Computed values

Task: estimate the PET-MAD-S 1.6 (machine-learned potential) result for rhombohedral CuCdMg$_2$S$_4$ (space group R3m).
Answer: volume 17.6 A^3/atom